Computed values

Calculations on a neutral tin antisite on the selenium site (SnSe) in Sc₄SnC₂Se (P-6m2, no. 187) (calculated in a cell of 32 atoms) with r2SCAN yield a density of states within about 0.4 eV of the Fermi energy of 0.268 states/eV per atom.
Calculations on BaRuO₄F (C2/m, no. 12) with HSE06 yield a calculated widest gap in the density of states around E_F of 1.623 eV, a calculated occupied-unoccupied gap of 1.253 eV and a largest atomic spin magnetic moment of 0.529 μB.
With PET-OMat-S+D3(BJ) (machine-learned potential), we obtain for AuGaBrI₃ (P1, no. 1) an enthalpy of formation of -0.6 eV atom⁻¹.
Calculations on Cs₂PdI₂Cl₄ (I4/mmm, no. 139) with HISS yield a calculated band gap E_g of 2.5 eV.